Calculated properties

When TiN (Fm-3m) is measured, the bulk modulus is 318 GPa (rock-salt). According to DFT (PBE), delta-titanium nitride has a bulk modulus of 276 GPa.

At the r²SCAN+rVV10 level, LaCd (Pm-3m) (on the lattice of LaZn) shows a bulk modulus of 82 GPa.